Calculated properties

compound; space group; system; method; remark; result
Cd1 Cu2 Se2 Sn1 Te2; Fmm2, #42; -; Boltzmann equation in r²SCAN+rVV10; -; "Wigner coherence term as a fraction of the total lattice thermal conductivity at 300 K (r2SCAN, Boltzmann transport) 2.38 %; mean phonon Γ/ω at 300 K (r2SCAN BTE) 3.14 %"
Cr8 O21; P-1, #2; -; r²SCAN; -; "crystal density 3.09 g cm⁻³; signed distance to the hull of all other phases (positive above) 25 meV/atom; crystal binding energy relative to isolated atoms 4.82 eV atom⁻¹"
C1 Cl2 Ho2; P-3m1, #164; -; BSE on r²SCAN; -; "Cl K-edge XLD 0.05 Mb; energy of the first Cl K-edge peak below the conduction band minimum (BSE) -3.2 eV"
P1 Sb1 Sr2 Zn1; Cmc21, #36; (021) facet; r²SCAN+rVV10; -; surface energy σ 0.74 J m⁻²
Cs2NaBiCl6; Fm-3m; -; r²SCAN; -; formation energy -1.88 eV atom⁻¹
Ni2 Se1; Cmcm, #63; (010) facet; r²SCAN; -; surface energy σ 0.07 J m⁻²
Ba4 Hf5 O15 Sr1; R-3m, #166; -; HSE; -; calculated band gap including spin-orbit coupling 5.13 eV
ScGa3N4; Cm; -; an optimally tuned hybrid with spin-orbit coupling; -; calculated electronic band gap 3.57 eV
Ca1 Hg5 In2; I4/mmm, #139; -; r²SCAN; -; V/N 25.1 Å3/atom
dysprosium sesquiselenide; Pnma, #62; -; a photodiode's simulation (drift-diffusion, with HSE06's gap and AMSET on r²SCAN's bands); -; "bandwidth (BW) as a photodiode 2.92 GHz; efficiency-bandwidth product 2.92 GHz; J_sat 228.9 A/cm²; QE (λ = 355 nm) 100 %"
InSbTe3; P21/m; temperature: 300; Boltzmann equation in r²SCAN+rVV10; without scattering by electrons; "average κL at 300 K (BTE, r2SCAN) 1.20 W/m·K; lowest directional κL at 300 K (r2SCAN, phonon BTE) 0.51 W/m·K; ratio of the largest to the smallest principal lattice thermal conductivity at 300 K in r2SCAN with van der Waals interactions 3.22"
Be1 Cl1 H1; Cmc21, #36; -; rev-vdW-DF2; -; V/N 14.3 Å3/atom
Sm2Pt2O7 pyrochlore; -; -; r²SCAN; -; "crystal density 9.65 g cm⁻³; signed distance to the hull of all other phases (positive above) -100 meV/atom"
K2S; Fm-3m; -; r²SCAN+rVV10; -; "G 10 GPa; Young's modulus (Y) 25 GPa"
CdAlSbTe; Pmn21; temperature: 300; r²SCAN; -; "largest eigenvalue of κ_lat (r2SCAN, phonon BTE, T = 300 K) 6.60 W/m·K; r2SCAN-BTE orientationally averaged lattice thermal conductivity at 300 K in the isotopically pure limit 5.41 W/m·K; r2SCAN BTE 4ph share of heat-carrying phonon scattering at T = 300 K 17.9 %; Λ50 at 300 K (phonon BTE, r2SCAN) 135.9 nm; r2SCAN phonon thermal conductivity in the a direction at 300 K from Boltzmann transport theory 6.60 W/m·K; κL along b at 300 K (r2SCAN, phonon BTE) 4.28 W/m·K"
Ag1 Ga2 Na1 O4; I-4, #82; -; r²SCAN; -; "G 30 GPa; Young's modulus (Y) 81 GPa"
B2 Ba1 Na1 O6 Y1; R-3, #148; -; r²SCAN with the gap of HSE06, with independent particles; -; "largest principal static electronic refractive index n(0) 1.72; Wemple–DiDomenico oscillator energy 11.7 eV"
Mg1 Se1 Te1 Zn1; Pca21, #29; -; r²SCAN; -; "crystal density 4.46 g cm⁻³; signed distance to the hull of all other phases (positive above) 32 meV/atom; crystal binding energy relative to isolated atoms 2.98 eV atom⁻¹"
cubic spinel zinc indate; -; gap: own, wavelength: 589, thickness: 500; r²SCAN+rVV10 with independent particles and r²SCAN+rVV10's gap; -; "variation of the optical absorption onset with polarisation 0.00 eV; linear absorption coefficient at a wavelength of 589 nm 0.11 per μm; photovoltaic efficiency limit for an absorber thickness of 500 nm 12.8 %; IPA optical dielectric constant 4.25"
Ba2Cu3Ge5; Ibam; -; r²SCAN; -; bulk modulus B0 68 GPa
As1 Bi3 Se3; P21/m, #11; -; r²SCAN with independent particles and HSE06's gap; -; "variation of the optical absorption onset with polarisation 0.31 eV; IPA optical dielectric constant 19.13; photovoltaic efficiency limit for an absorber thickness of 500 nm 28.5 %; linear absorption coefficient at a wavelength of 589 nm 51.11 per μm"
N4 Sc3 Zr2; C2/m, #12; -; r²SCAN; -; formation energy -1.86 eV atom⁻¹
YCuSb2; P4/nmm; -; r²SCAN; -; V/N 22.9 Å3/atom
Ba6 Pd1 Pt1; P-31c, #163; -; r²SCAN; -; "crystal density 4.66 g cm⁻³; signed distance to the hull of all other phases (positive above) 21 meV/atom; crystal binding energy relative to isolated atoms 3.19 eV atom⁻¹; D(EF) 0.74 per eV per atom"
SrGe2O3; Cmcm; -; r²SCAN+rVV10; -; "crystal density 4.44 g cm⁻³; signed distance to the hull of all other phases (positive above) 206 meV/atom; crystal binding energy relative to isolated atoms 5.04 eV atom⁻¹"
Pd4SbAs; Cmc21; -; r²SCAN+rVV10; -; formation energy -0.43 eV atom⁻¹
Al3 Ta1 Ti4; P4/mmm, #123; -; r²SCAN; -; "G 54 GPa; Young's modulus (Y) 142 GPa"
Zn2HfO4; C2/m; -; AMSET without the carriers' screening of phonons (r²SCAN's bands fitted to HSE06's, with spin-orbit coupling); -; "AMSET-calculated electron mobility μe at 900 K 9 cm²/Vs; peak n-type thermoelectric power factor S²σ at 900 K from AMSET 2.1 μW/(cm K²); AMSET thermopower at n = 10¹⁹ cm⁻³ and T = 900 K -296 uV/K; peak n-type ZT at 900 K with an assumed lattice thermal conductivity 0.16; AMSET electron mobility along the second-best axis at 900 K 9 cm²/Vs; polar optical phonon scattering rate of electrons in the pure crystal at 900 K 461.8 per ps"
Al3 B1 N4; Cm, #8; start: r²SCAN; G0W0 from r²SCAN; -; "min. Eg^dir (G0W0, r2SCAN start) 5.96 eV; minimum direct gap minus fundamental gap from G0W0 on top of r2SCAN 0.00 eV"
Bi2 Ca2 Se5; P-3m1, #164; -; r²SCAN+rVV10; -; largest eigenvalue of κ_lat (r2SCAN, phonon BTE, T = 300 K) 3.18 W/m·K
zinc fluosilicate; R-3, #148; -; r²SCAN; -; V/N 11.0 Å3/atom
TiP-type HfAs; P63/mmc, #194; -; rev-vdW-DF2; -; formation energy -1.03 eV atom⁻¹